PBEsol run on monoclinic Cd4SeTe3 [Pm, monoclinic], -1.5% biaxial strain parallel to (001), zero out-of-plane strain (remark: without LO-TO splitting) finished: maximum zone-center phonon frequency (no LO-TO splitting) = 185 cm^-1